BeO (space group P63mc), wurtzite structure, in tension along [2-1-10], other stresses relaxed / r2SCAN / volume change (at 15% tensile strain) 7.9 % / volume change (at 17.5% tensile strain) 8.9 % / volume change (at 20% tensile strain) 9.8 %